Computed values

Task: estimate the r²SCAN result for Mn substituting for Ni at the (111) twin boundary in MnP-type NiSi (2.63 solute atoms per nm²).
Answer: shortest Mn-Si distance 2.40 Å, shortest Mn-Ni distance 2.66 Å, Bader charge of the Mn solute 0.43 e, expansion normal to the boundary, relative to the clean one 0.03 Å and magnetic moment of the Mn solute 2.74 μB

Q: What does r²SCAN give for Mn substituting for Ti at the (113) twin boundary in C54 TiSi2 (1.4 solute atoms per nm², with a the shortest axis and c the longest)?
A: The shortest Mn-Si distance is 2.33 Å, the Bader charge of the Mn solute is 0.06 e and the expansion normal to the boundary, relative to the clean one is -0.03 Å.